{"formula": "fluorinated monoclinic HfO₂(1̄11) surface with 18.3 F atoms per nm²", "case": "recoil ejection of HfF from the surface, kick 25° from the outward normal at a random open azimuth to the group HfF as a whole, which has 3 Hf-O and 4 Hf-F bonds to the surface and whose Hf lies 1.78 Å below the highest atom, 1.31 nm² cell at 0 K, one trajectory after a recoil of 13.0 eV", "xc": "r2SCAN molecular dynamics", "remark": "may be off, as the trajectory didn't conserve energy well", "angle of its flight from the normal (as the HfF4 comes clear) [degrees]": 65, "kinetic energy of its lateral motion (as the HfF4 comes clear) [eV]": 2.20, "kinetic energy of its rotation and vibration (as the HfF4 comes clear) [eV]": 1.17, "kinetic energy of the slab (as the HfF4 comes clear) [eV]": 2.47, "largest displacement in the slab (as the HfF4 comes clear) [Å]": 1.71}